At the r²SCAN+rVV10 level, ML GeS (structure type: SnS) (at +1% biaxial strain, in a form with the polar displacement turned along the zigzag axis, on the polar form's lattice) (remark: not checked against measurements) shows an energy relative to the polar form of 879.80 meV per 4-atom cell.

According to r²SCAN, ML SnTe (structure type: SnS) (at -2% strain along the zigzag axis with the other axis held, in a form with the polar displacement turned along the zigzag axis, on the polar form's lattice) (remark: not checked against measurements) has an energy relative to the polar form of 31.10 meV per 4-atom cell.

According to GGA-PBEsol, ML GeSe (structure type: SnS) (at +2% strain along the zigzag axis with the other axis held, in a form with no polar shift, on the polar form's lattice) (remark: not checked against measurements) has an energy relative to the polar form of 33.84 meV per 4-atom cell.

According to r²SCAN, monolayer SnS in the SnS-type structure (at +4% biaxial strain, in a form with the polar displacement turned along the zigzag axis, on the polar form's lattice) (remark: not checked against measurements) has an energy relative to the polar form of 314.42 meV per 4-atom cell.

According to LDA, ML SnSe (structure type: SnS) (at -2% strain along the zigzag axis with the other axis held, in a form with no polar shift, on the polar form's lattice) (remark: not checked against measurements; it has no polar well) has an energy relative to the polar form of 0.00 meV per 4-atom cell.